According to rev-vdW-DF2, rhombohedral TlBi2As2 (R-3m, rhombohedral) has an average volume per atom of 27.7 Å³ per atom.
At the r2SCAN level, tetragonal BeGa2GeN4 (P-42m, tetragonal) shows an average volume per atom of 10.3 Å³ per atom.